DFT results

SrHgPb (space group P63mc), (11-20) surface, 7.5 Å film by r2SCAN → nearest-neighbor distance averaged over all atoms 3.118 Å, slab thickness d between the centres of the outermost atoms 5.754 Å, smallest interatomic separation 2.972 Å
Co₂Pd₃Ni₄ (space group C2/m, No. 12), (001)-oriented surface, 16.5 Å thin film by PBEsol → nearest-neighbor distance averaged over all atoms 2.447 Å, slab thickness d between the centres of the outermost atoms 14.96 Å, smallest interatomic separation 2.337 Å